Calculated properties

When ScAlB2N4 (P3m1) is calculated with PET-OMat-S (machine-learned potential), the volume is 9.1 Å³ per atom.

When HfMoS3Te (P3m1) (+2% biaxial strain in the (0001) plane) is calculated with rev-vdW-DF2, the volume is 22.0 Å³ per atom.